Pb2CGe [#115] / PBE / density of states within about 0.2 eV of the Fermi energy 0.363 states/eV per atom / Fermi-surface average of vF 4.097 10⁵ m/s
NbTaC2 [#166], +0.75% axial strain in the [0001] direction / PW91 / density of states within about 0.2 eV of the Fermi energy 0.338 states/eV per atom / Fermi-surface average of vF 7.463 10⁵ m/s
WP (tungsten phosphide) [#109] / LDA / density of states within about 0.2 eV of the Fermi energy 0.525 states/eV per atom / Fermi-surface average of vF 4.786 10⁵ m/s
NbTaAsP [#25], +1.6% axial strain in the [010] direction / r²SCAN / density of states within about 0.2 eV of the Fermi energy 0.136 states/eV per atom
TaVCSi [#160] / PBE / density of states within about 0.2 eV of the Fermi energy 0.911 states/eV per atom / Fermi-surface average of vF 3.443 10⁵ m/s
Pt6ZrCaB [#99] / PBEsol / density of states within about 0.2 eV of the Fermi energy 0.280 states/eV per atom
CdMnO2 [R-3m] / PBE (remark: not the ground state; doubtful) / density of states within about 0.2 eV of the Fermi energy 0.162 states/eV per atom / spin polarisation near the Fermi level 84.33 %
Hf2ZrC2Si [#156], ε_biax = -3.6% in the (0001) plane / PBEsol / density of states within about 0.2 eV of the Fermi energy 0.257 states/eV per atom / strain energy 45.29 meV/atom / average in-plane stress (σxx + σyy)/2 (tensile > 0) -14.29 GPa
PrBi2O4I [P4/mmm], at 12 GPa / PBEsol / density of states within about 0.2 eV of the Fermi energy 1.054 states/eV per atom / spin polarisation near the Fermi level 96.78 % / maximum atom-resolved spin moment 1.727 Bohr magnetons
NbTa2N3 [#8], ε_biax = -1% in the (001) plane / PBE / density of states within about 0.2 eV of the Fermi energy 0.048 states/eV per atom / strain energy 4.965 meV/atom / average in-plane stress (σxx + σyy)/2 (tensile > 0) -7.358 GPa
CdAg3 [#194] / PBEsol / density of states within about 0.2 eV of the Fermi energy 0.226 states/eV per atom
ReWS3Te [#156] / LDA / density of states within about 0.2 eV of the Fermi energy 0.457 states/eV per atom
MoTiSeTe3 [#156], -4.5% axial strain in the [11-20] direction / vdW-DF-cx / density of states within about 0.2 eV of the Fermi energy 0.331 states/eV per atom
Ti2O3 (titanium(III) oxide) [#167], cell parameters taken from In2O3 / LDA (remark: doubtful) / density of states within about 0.2 eV of the Fermi energy 0.172 states/eV per atom
TaN [P-62m], +1.5% biaxial strain in the (0001) plane / PBEsol / density of states within about 0.2 eV of the Fermi energy 0.100 states/eV per atom / strain energy 10.39 meV/atom / average in-plane stress (σxx + σyy)/2 (tensile > 0) 10.09 GPa
InSn3 [Fm-3m], +1.6% uniaxial strain along [111] / PBEsol / density of states within about 0.2 eV of the Fermi energy 0.582 states/eV per atom / strain energy 0.251 meV/atom / uniaxial normal stress (compression negative) -0.180 GPa
NbMoN2Br2 [P-6m2] / PBE+D3(BJ) / density of states within about 0.2 eV of the Fermi energy 0.524 states/eV per atom
NiIrGeSi [#6], (001) biaxial strain, ε∥ = -2.25%, ε⊥ = 0 / rev-vdW-DF2 / density of states within about 0.2 eV of the Fermi energy 0.347 states/eV per atom / strain energy 19.82 meV/atom / average in-plane stress (σxx + σyy)/2 (tensile > 0) -10.45 GPa
Si5C3Ge2 [#8] / r²SCAN / density of states within about 0.2 eV of the Fermi energy 0.154 states/eV per atom
CrTiSb2 [#164] / PBEsol (remark: doubtful) / density of states within about 0.2 eV of the Fermi energy 0.513 states/eV per atom / spin polarisation near the Fermi level -11.11 %
PdPt3Si4 [#6] / PBEsol / density of states within about 0.2 eV of the Fermi energy 0.232 states/eV per atom
SbNbTe4 [#187] / LDA / density of states within about 0.2 eV of the Fermi energy 0.868 states/eV per atom
MoWN [#10] / r²SCAN / density of states within about 0.2 eV of the Fermi energy 0.525 states/eV per atom
K2AgF4 (potassium tetrafluoroargentate(II)) [#139], ε_biax = +1.5% in the (110) plane / PBE / density of states within about 0.2 eV of the Fermi energy 0.359 states/eV per atom